Computed values

Crystal  Symmetry  Case  Method  Remark  Result
gaseous TiO(OH)  -  name: hydroxooxotitanium  r2SCAN-D4//ωB97X-D3(BJ)  not checked against measurements; a ground state's spin is unsure; not a one-electron transition, so may not be a spectrum's first strong band  anion vertical detachment energy 1.19 eV
one Zn atom on free-standing monolayer 1H-MoSe2 with one Mo vacancy  -  -  RPBE on r2SCAN+rVV10 geometries  the same calculation in r2SCAN+rVV10 missed its lab check  binding energy (at its deepest site, against the free atom, positive if bound) 1.93 eV; energy relative to the free atom (at the transition state for passing through) -1.93 eV; energy relative to an adatom on the pristine sheet (at its deepest site) -2.07 eV; energy relative to an adatom on the pristine sheet (at the transition state for passing through) -2.07 eV
a-SiO2 with a surface OH coverage of 4.1 per nm²  -  reaction [C2F3O2]* + MoCl5 → Cl* + [C2F3O2]MoCl4 at a full inhibitor layer of CF3COOH (bound by CF3COOH + OH* → C2O2F3* + H2O; 3.4 per nm²), less one molecule per cell,, 1.45 nm² supercell, gas pressure 10 Pa  transition-state theory on HSE06-D3(BJ)//r2SCAN+rVV10  not checked against measurements; one patch of a glass that a learned potential made; the slab has a lower form; with estimated vibrations  log10 of the net rate per site in s⁻¹, ignoring competing reactions (250 °C) -14.4; log10 of the net rate per site in s⁻¹, ignoring competing reactions (400 °C) -11.4; log10 of the net rate per site in s⁻¹, ignoring competing reactions (550 °C) -9.5
AlN(0001) with 75% of the surface Al atoms bearing NH2 and 25% bearing NH3  -  MoCl5 adsorbed, 1.00 nm² supercell, gas pressure 10 Pa  transition-state theory on optB88-vdW//r2SCAN+rVV10  not checked against measurements; includes a surface proton's move; the polar slab has an unscreened field  log10 of the equilibrium fractional coverage by the intact molecule, ignoring reactions (250 °C) -4.4
Al12Re  Im-3  r2SCAN lattice parameters and atomic positions  r2SCAN + Boltzmann transport with a constant mean free path  not checked against measurements  transverse orbital magnetoresistance Δρ/ρ (averaged over three axes, with field times mean free path at 100 T nm) 2.6 %; transverse orbital magnetoresistance Δρ/ρ (averaged over three axes, with field times mean free path at 1000 T nm) 39 %; longitudinal orbital magnetoresistance Δρ/ρ (averaged over three axes, with field times mean free path at 100 T nm) 1.5 %; longitudinal orbital magnetoresistance Δρ/ρ (averaged over three axes, with field times mean free path at 1000 T nm) 31 %
two-atom system of uncharged Ge and Kr in free space  -  state: lowest found, energy reference: free atoms  scalar-relativistic LDA  not checked against measurements  interaction energy (2 Å apart) 2.160 eV; interaction energy (2.2 Å apart) 0.674 eV; interaction energy (2.4 Å apart) 0.020 eV; interaction energy (2.6 Å apart) -0.231 eV; interaction energy (2.8 Å apart) -0.292 eV
zinc-blende SiGe  -  F interstitial complexed with a Ge vacancy, an ordered alloy, charge -1, spin 1, about Cs symmetry, nucleus: Ge with 3 Si at 2.39 to 2.42 Å, with the most spin, mean of 3 alike  PBEsol on HSE06 geometries  the isotropic part lacks core polarization  isotropic ⁷³Ge hyperfine coupling a -87.8 MHz; axial ⁷³Ge hyperfine coupling b (A∥ = a + 2b) -5.10 MHz
WSi2  I4/mmm  free-standing 1.14 nm thick (110) film, 5 atomic layers, 300 K, current along [1-10]  r2SCAN meta-GGA  not checked against measurements  ballistic conductance per width 6.15 G₀/nm; ballistic conductance per cross-sectional area 0.419 ×10¹⁵ S/m²; ratio to the bulk's ballistic conductance per area 3.20; ratio to the bulk's conductivity (at the same constant relaxation time) 1.75
an extra Al atom in amorphous Ta4N  -  relaxed from the largest voids, mean over sites  PBEsol on r2SCAN geometries  the same calculation in r2SCAN missed its lab check; a learned potential made the glass; single hops understate the barrier to diffusion  barrier of the easiest single hop 2.01 eV; solution energy at the easiest hop's saddle (against bulk Al) 1.63 eV
bare TiN(100)  -  MoO2Cl2 adsorbed on a full inhibitor layer of acetylacetone (enol) (bound by Hacac → C5H7O2* + ½ H2; 3.4 per nm²), less one molecule per cell,, 1.78 nm² cell, gas at 10 Pa  transition-state theory on r2SCAN+rVV10  not checked against measurements; it binds more strongly between the inhibitors; the adsorbed precursor is ionized, so this holds only at about one per cell; with estimated vibrations  log10 of the equilibrium fractional coverage by the intact molecule, ignoring reactions (400 °C) -4.9
gas-phase EI fragmentation pathway AlBr2I + e⁻ → AlBr2 + I⁺ + 2e⁻  -  -  CCSD(T)//ωB97X-D3(BJ)  not checked against measurements  thermochemical threshold energy at 0 K 13.63 eV
polar orthorhombic (Pca21) Hf0.5Zr0.5O2 with Ge on 6.25% of the cation sites  -  clamped to the polar phase's (001) plane at 0% biaxial strain, in its own lowest orientation, one quasi-random Hf15Zr15Ge2O64 cell  r2SCAN+rVV10  -  volume per cation site 33.44 Å³; mean in-plane stress (positive if tensile) 0.1 GPa